First-principles data

Calculations on Mn2NiGaN [P4/mmm] ([001]–[100] shear strain: +1.8%) with SevenNet-l3i5 (machine-learned potential) yield a strain energy of 0.367 meV/atom and a shear stress of 0.589 GPa.
Calculations on ordered W0.5Mo0.5S1.75Se0.25 [Pm] ((001) in-plane biaxial strain of -0.8%) with PET-OMAD-S+D3(BJ) (machine-learned potential) yield a strain energy of 2.039 meV/atom and a direction-averaged in-plane stress σip (positive for tension) of -2.479 GPa.
With DFT-LDA, we obtain for SiO2 [P6222] (+2% biaxial strain in the (10-10) plane) a strain energy of 6.291 meV/atom and a direction-averaged in-plane stress σip (positive for tension) of 3.771 GPa.
Calculations on AgCrSeTe [R3m] (+1.5% biaxial strain in the (0001) plane) with MACE-MPA-0 (machine-learned potential) yield a strain energy of 2.538 meV/atom and a direction-averaged in-plane stress σip (positive for tension) of 0.963 GPa.